First-principles data

wurtzite aluminum nitride in P6<sub>3</sub>mc, defect pair of a substitutional yttrium impurity at the aluminum site and a substitutional zirconium impurity at the aluminum site, charge 0, spin 1/2, about Cs symmetry, nucleus: Y with 5 N at 2.16 to 2.93 Å, part of the defect, 3.15 Å from the atom with the most spin / hybrid DFT (HSE06) (remark: hardly checked against measurements for such a metal; the isotropic part lacks core polarization) / ⁸⁹Y isotropic hyperfine coupling constant 2.25 MHz / anisotropic ⁸⁹Y hyperfine parameter b (A∥ = a + 2b) -2.43 MHz
cubic Y2O3 in Ia-3, Al on Y's site next to a vacancy of O, charge +1, spin 1/2, on the Y site with 6 O at a mean 2.28 Å, about C1 symmetry, nucleus: Y with 5 O at 2.20 to 2.34 Å, 4.1 Å from the atom with the most spin / PBEsol on HSE06 geometries (remark: hardly checked against measurements for such a metal; the orbital term is left out, and may be large; the isotropic part lacks core polarization) / ⁸⁹Y isotropic hyperfine coupling constant -75.6 MHz / anisotropic ⁸⁹Y hyperfine parameter b (A∥ = a + 2b) -4.60 MHz
monoclinic hafnium dioxide, defect pair of a substitutional yttrium impurity at the hafnium site and a substitutional yttrium impurity at the hafnium site, charge -1, spin 1/2, about C1 symmetry, nucleus: Y with 7 O at 2.17 to 2.31 Å, part of the defect, 2.26 Å from the atom with the most spin / hybrid DFT (HSE06) (remark: a lower, rearranged state exists; the isotropic part lacks core polarization) / ⁸⁹Y isotropic hyperfine coupling constant 4.00 MHz / anisotropic ⁸⁹Y hyperfine parameter b (A∥ = a + 2b) -0.30 MHz